PBE run on Ge5C3 (P-43m) finished: volume = 14.9 Å³/atom
PBE run on La₃AlO₆ (R-3, rhombohedral) finished: mean electron effective mass = 1.92 m_e